When NaPdH2 in P4/mmm is calculated with r²SCAN, the electrical resistivity at 300 K is 4 μΩ cm.